First-principles data

At the WC level, orthorhombic Cu3FeSe2S2 (space group Cmm2, #35) shows a theoretical band gap of 0.00 eV.

At the HSE06 level, orthorhombic Zn2SnPbAs4 (space group Ama2, #40) (remark: doubtful: it includes the strain energy of another functional's geometry) shows a formation energy from the elements of -0.17 eV per atom.

According to rVV10, C3H5N9 (space group P-1) has a theoretical band gap of 3.05 eV.

According to HSE06, trigonal AsTe2 (space group P-3m1, #164) (remark: doubtful: the k-mesh, or the interpolation on it, may be too coarse) has a density of states N(E) averaged over approximately EF ± 0.2 eV of 0.575 states/eV per atom and an average Fermi velocity of 10.33 10⁵ m/s.

At the SevenNet-l3i5 (machine-learned potential) level, Cr4Co8Sn3Si (space group R-3m) shows a lowest optical-branch frequency at the BZ center (negative for an imaginary mode) of -42.09 cm⁻¹.

At the HSE06+D3(BJ) level, monoclinic C2N2O6S2 (space group C2/c, #15) (pressurized to 3 GPa) shows an electron effective mass of 3.25 mₑ.

At the SevenNet-l3i5 (machine-learned potential) level, rhombohedral Pb2CdSnTe4 (space group R-3m, #166) shows a mean atomic volume of 33.0 Å³ per atom.

At the r²SCAN+D3(BJ) level, rhombohedral TiMoS3Se (space group R3m, #160) shows a formation energy from the elements of -1.16 eV per atom.

At the LDA level, rhombohedral AlGaN2 (space group R-3m, #166) shows a mean atomic volume of 8.7 Å³ per atom.

According to SevenNet-0 (machine-learned potential), monoclinic RbCoSe2 (space group C2/c, #15) has a mean atomic volume of 30.4 Å³ per atom.

At the PET-OMat-S (machine-learned potential) level, tetragonal CoPtSi4 (space group P4/mmm, #123) shows an elastic tensor component C44 of 45.58 GPa, a ν_VRH of 0.360, an aggregate compressional wave velocity VP of 5.503 km/s, a polycrystalline transverse sound velocity of 2.577 km/s and a Debye temperature ΘD from the average sound velocity of 354.9 K.

According to optPBE-vdW, orthorhombic Y2Fe2In (space group Cmmm, #65) (+1.6% biaxial strain in (010), no Poisson relaxation) has a density of states N(E) averaged over approximately EF ± 0.2 eV of 0.980 states/eV per atom, a strain energy per atom of 5.905 meV/atom and a mean biaxial stress (tension positive) of 2.816 GPa.

According to r²SCAN, SnSi5 (space group Fmm2) has an a-axis length of 3.960 angstrom, a cell parameter along the b axis of 9.561 angstrom, a lattice parameter c of 29.76 angstrom, a volumetric mass density of 3.055 g cm⁻³ and a nearest-neighbor distance averaged over all atoms of 2.397 angstrom.

At the PBEsol level, tetragonal BiAsO4 (space group I41/amd, #141) shows an index of refraction at 193 nm of 2.124, an imaginary part of the refractive index at 193 nm of 1.050, a directionally averaged long-wavelength refractive index of 2.219 and a birefringence Δn (ne − no) of 0.133. Experiment gives BiAsO4 (β, I41/a) a refractive index of 2.2 (at 589 nm, only one index listed).

According to r²SCAN-L, trigonal MoW2Se3Te3 (space group P3m1, #156) has a theoretical band gap of 0.00 eV.

According to PBEsol+SOC, hexagonal Ni2In (space group P63/mmc) has a density of states N(E) averaged over approximately EF ± 0.2 eV of 0.693 states/eV per atom.

According to GW (G0W0@r²SCAN), orthorhombic Zn2AlNS2 (space group Cmc21, #36) has a theoretical Eg^dir of 3.903 eV.

At the rSCAN level, trigonal Sr2NiF6 (space group P-3m1, #164) shows a maximum local spin moment of 1.741 μ_B.

At the HISS level, tetragonal SrEu3Mg4 (space group P4/mmm, #123) shows a density of states N(E) averaged over approximately EF ± 0.2 eV of 0.727 states/eV per atom, a spin polarization ratio near the Fermi energy of -1.98 % and a maximum local spin moment of 7.154 μ_B.

At the SCAN level, monoclinic Hf2Ti2S5Se3 (space group Pm, #6) (remark: doubtful: the gap is so narrow that the bands may be crossed or inverted) shows a theoretical band gap of 0.14 eV.

At the LDA level, CaRhAs (space group P213) shows a theoretical band gap of 0.00 eV.

According to PBE0, monoclinic C4H4As8 (space group P21/c, #14) (pressurized to 4 GPa) has a theoretical band gap of 0.58 eV.

At the PBEsol level, TlCdCrCl6 (space group P312) shows a formation energy from the elements of -1.10 eV per atom.

At the BLYP level, Zr2AgAuZn4 (space group Amm2) shows a density of states N(E) averaged over approximately EF ± 0.2 eV of 0.497 states/eV per atom.